Calculated properties

We ran rev-vdW-DF2 on Ru(acac)2(CO)2 adsorbed on Ru(10-15) (acac: acetylacetonate) (remark: some starts fell apart, so it may be short-lived) and found that its shortest bond from adsorbate Ru to surface Ru is 3.06 angstrom, its smallest bond length between C of the adsorbate and Ru of the surface is 2.03 angstrom, its smallest bond length between O of the adsorbate and Ru of the surface is 2.08 angstrom, its longest C-C bond length in the adsorbate is 1.51 angstrom, its longest Ru-O bond length in the adsorbate is 2.30 angstrom and its longest C-O bond length in the adsorbate is 1.37 angstrom.